DFT results

Compound & Space group & Method & Result \\
\hline
LaAg2Al10 & Fmmm & r²SCAN & mean Bader charge on lanthanum atoms 1.31 e; mean Bader charge on silver atoms -1.23 e; mean Bader charge on aluminum atoms 0.12 e \\
As$_{2}$P & Cm & r²SCAN+rVV10 & volume 23.0 Å³ per atom \\
TaK$_{2}$Cl$_{4}$F$_{2}$ & C2/m & r²SCAN+rVV10 & volume 23.3 Å³ per atom \\
Zn$_{9}$Y$_{2}$Ca & R$\bar{3}$m & r²SCAN & N(E$_{F}$) 0.50 per eV per atom \\
CaYRh & I4mm & r²SCAN+rVV10 & hyperbolic spectral bandwidth Δ(ħω) 0.00 eV; average imaginary part of the interband relative permittivity (800–2500 nm) 32 \\
SrAl2C2 & P-3m1 & HSE06 & computed min. direct gap 2.14 eV; computed band gap with SOC 1.11 eV \\
layered LiCoO2 & R-3m & r²SCAN+U & elastic modulus c$_{11}$ 406 GPa; elastic modulus c$_{12}$ 106 GPa; elastic modulus c$_{13}$ 65.7 GPa; elastic modulus c$_{33}$ 246 GPa; elastic modulus c$_{44}$ 69.0 GPa; elastic modulus c$_{14}$ -4.0 GPa \\
CaZnP14 & Pnma & r²SCAN & unsigned quadrupole coupling constant (QCC) of Zn 7.91 MHz; highest zero-field quadrupole resonance frequency of the Zn nuclei 2.37 MHz \\
Sr$_{13}$Si$_{14}$O & C2/m & r²SCAN & main component V$_{zz}$ of the EFG tensor at O -3.78 ×10²¹ V/m²; EFG asymmetry (O) 0.68; unsigned quadrupole coupling constant (QCC) of O 2.34 MHz; highest zero-field quadrupole resonance frequency of the O nuclei 0.653 MHz \\
AuLi$_{2}$NaO$_{2}$ & Pnnm & r²SCAN & energy above the hull (EAH) 15 meV per atom; E$_{coh}$ per atom 3.67 eV atom⁻¹; density 6.02 g/cc; formation energy E$_{f}$ calculated with spin–orbit coupling (SOC) -1.444 eV atom⁻¹ \\
C25H35NO4 & P1 & r²SCAN+rVV10 & number of 2p electrons per carbon atom in filled states 2.9; DOS-weighted average of E − E$_{VBM}$ over occupied C 2p states -4.98 eV; number of 1s electrons per hydrogen atom in filled states 0.7; DOS-weighted average of E − E$_{VBM}$ over occupied H 1s states -5.24 eV; number of 2p electrons per oxygen atom in filled states 4.6; DOS-weighted average of E − E$_{VBM}$ over occupied O 2p states -4.20 eV \\
Ce$_{2}$AsTe$_{3}$ & P$\bar{4}$m2 & r²SCAN+rVV10 & volume 28.8 Å³ per atom \\
La4Os6O19 & I23 & r²SCAN & enthalpy of formation -2.09 eV atom⁻¹ \\
Mg2Pd9Sn & I4mm & r²SCAN & N(E$_{F}$) 0.76 per eV per atom \\
SnCeCs$_{2}$Se$_{4}$ & P2/m & HSE06 & computed min. direct gap 0.79 eV; computed band gap with SOC 0.72 eV; computed minimum direct band gap with spin-orbit coupling 0.72 eV \\
InMn$_{2}$C & P6$_{3}$/mmc & r²SCAN & lightness in the CIE L*a*b* color space 77; CIELAB red-green coordinate a* 0.00; CIELAB yellow-blue coordinate b* 2; CIE 1976 a,b chroma 2 \\
Zn$_{3}$Au$_{4}$MgY$_{2}$ & P$\bar{4}$m2 & r²SCAN & hyperbolic spectral bandwidth Δ(ħω) 0.00 eV; average imaginary part of the interband relative permittivity (800–2500 nm) 40 \\
Y$_{4}$Sb$_{2}$PSe & P2/m & r²SCAN+rVV10 & reflectance at 450 nm 34 %; reflectance at 550 nm 33 %; reflectance at 633 nm 34 %; reflectance at 650 nm 34 % \\
CuICl & P$\bar{1}$ & r²SCAN+rVV10 & density of states effective mass of holes 5.1 m0; effective valence band density of states (300 K) 2.9e+20 per cm³; energy offset ΔE to the next same-spin valence band 0.02 eV \\
Zn$_{3}$Pd$_{4}$Ca$_{2}$ & Cmce & r²SCAN & plasma energy 3.63 eV; rms electron group velocity at E$_{F}$ 5.16 ×10⁵ m/s; figure of merit ρ$_{0λ}$ 20.7 ×10⁻¹⁶ Ω m²; lowest plasma frequency ω$_{p}$ 3.37 eV; max. plasma freq. 3.80 eV; product of bulk resistivity and mean free path (ρ$_{0λ}$) along the optimal axis 18.4 ×10⁻¹⁶ Ω m² \\
VRb$_{2}$Cl$_{6}$ & Immm & r²SCAN+U+rVV10 & energy above the hull (EAH) 0.0 meV per atom; density 3.07 g/cc \\
BiAu$_{8}$Ca$_{3}$ & R3m & r²SCAN & hyperbolic spectral bandwidth Δ(ħω) 0.00 eV; average imaginary part of the interband relative permittivity (800–2500 nm) 55 \\
CoPtS4 & P2/m & r²SCAN+rVV10 & lightness in the CIE L*a*b* color space 73; CIELAB red-green coordinate a* -1; CIELAB yellow-blue coordinate b* -6; CIE 1976 a,b chroma 6 \\
Al$_{2}$Ga$_{2}$Mn$_{3}$ & C2/m & r²SCAN & elastic modulus c$_{46}$ 12.2 GPa \\
In$_{3}$AgPd$_{4}$Ba$_{2}$ & P$\bar{4}$m2 & r²SCAN & N(E$_{F}$) 0.48 per eV per atom \\
Sn$_{4}$CuPt$_{3}$La$_{2}$ & P$\bar{4}$m2 & r²SCAN & La 5d PDOS at E$_{F}$ (states/eV/La atom) 0.63; La 4f PDOS at E$_{F}$ (states/eV/La atom) 0.11; Pt 5d PDOS at E$_{F}$ (states/eV/Pt atom) 0.21; Cu 3d PDOS at E$_{F}$ (states/eV/Cu atom) 0.10; Sn 5s PDOS at E$_{F}$ (states/eV/Sn atom) 0.042; Sn 5p PDOS at E$_{F}$ (states/eV/Sn atom) 0.34 \\
Rh$_{9}$YLa$_{2}$ & R$\bar{3}$m & r²SCAN & enthalpy of formation -0.54 eV atom⁻¹ \\
GaNi$_{14}$Ti & P4/mmm & r²SCAN & volume 10.9 Å³ per atom \\
SrAs$_{2}$F$_{12}$ & I$\bar{4}$2d & r²SCAN & volume 17.3 Å³ per atom \\
Na3As-type Li$_{3}$P & - & r²SCAN & elastic modulus c$_{11}$ 104 GPa; elastic modulus c$_{12}$ 21.5 GPa; elastic modulus c$_{13}$ 3.5 GPa; elastic modulus c$_{33}$ 108 GPa; elastic modulus c$_{44}$ 26.0 GPa \\
MgSrBaP$_{2}$ & Cmc2$_{1}$ & r²SCAN+rVV10 shifted to the HSE06 gap & refractive index n (λ → ∞) 2.71; electronic dielectric constant 7.36; refractive index at 589 nm 3.20; static electronic birefringence 0.061; Δn at 589 nm 0.129; photon energy hν at the 1 per micron onset of direct absorption 2.07 eV \\
NH$_{4}$MnBr$_{3}$ & P6$_{3}$ & r²SCAN+U+rVV10 & shortest N–H distance 1.02 Å; shortest H–Br distance 2.42 Å; shortest Mn–Br distance 2.68 Å \\